Within DFT-r2SCAN, an As(Si)-C(O) pair in α-quartz O2Si (P3221) (lowest formation energy configuration for each q) (remark: the supercell may bias an open shell's anisotropy; not checked against measurements) is found to have a strain derivative of the formation energy in charge state 0 under tensile biaxial strain in the (001) plane of -172 meV/%, a strain derivative of the defect formation energy for uniaxial stress along [100] (tensile strain positive), charge state 0, minimum over defect orientations of -111 meV/% and a strain derivative of the defect formation energy for uniaxial stress along [100] (tensile strain positive), charge state 0, maximum over defect orientations of -10 meV/%.
Within DFT-HSE06, a Ba(Hf)-W(Hf) pair in monoclinic HfO2 (lowest formation energy configuration for each q) (remark: the supercell may bias an open shell's anisotropy; not checked against measurements) is found to have a strain derivative of the defect formation energy, dE_f/dε, for biaxial tension in the (001) plane, q = -1, EF at the VBM of -271 meV/% and a slope of defect formation energy vs. tensile strain, uniaxial stress along [100], charge -1, Fermi level at the valence band edge of -142 meV/%.